First-principles data

When Sn3WO6 [C2/c] is calculated with DFT (r2SCAN), the magnetization M is 0.0 Bohr magnetons per atom.
When BaPtBi [P-6m2] is calculated with DFT (PBEsol), the magnetization M is 0.0 Bohr magnetons per atom.
When DyPdZn [P-62m] is calculated with DFT (r2SCAN) (remark: 4f moments left out), the magnetization M is 0.0 Bohr magnetons per atom.
When Al₃IrSc₃Ge₂ [P-62m] is calculated with DFT (r2SCAN), the magnetization M is 0.0 Bohr magnetons per atom.